Simulation summary

1. Bi1 Rh1 S1 in P2_13: r2SCAN+SOC mean atomic volume 19.7 A^3/atom